[r²SCAN+D3(BJ)] S₈TiV₂W (Pmm2): lowest optical-branch frequency at the BZ center (negative for an imaginary mode) = 28.99 cm⁻¹
[DFT-r2SCAN] AlBN₂ (Pmn2₁): lowest optical-branch frequency at the BZ center (negative for an imaginary mode) = 295.1 cm⁻¹, lattice thermal conductivity at 300 K, averaged over x, y and z = 58.72 W/(m K), average κ_L at 300 K (isotopically pure) = 59.95 W/(m K)
[DFT-HSE06] GaLi₂LuS₄ (I4̄): calculated band gap = 4.22 eV
[DD-r²SCANH] orthorhombic barium disilicide (Pnma), +0.5% [001] uniaxial strain: calculated band gap = 1.41 eV [expt.: unstrained BaSi2 (Pnma): band gap = 1.3 eV]
[TASK] AgAl₂AuO₄ (P6̄m2), P = 5 GPa: calculated band gap = 1.16 eV
[v2-sregTM] AuC₂GeHf₄ (P6̄m2) (remark: doubtful: the average over energy may be far from the value at the Fermi level itself, and can even change the other way): density of electronic states g(E) within roughly 0.2 eV on either side of the Fermi level = 0.452 states/eV per atom
[rVV10] AlF₆Pt (C2/m): lowest optical-branch frequency at the BZ center (negative for an imaginary mode) = 79.58 cm⁻¹
[DFT-HSE06] RbSbSn (R3m): calculated smallest valence-to-conduction band gap at the same k-point = 0.704 eV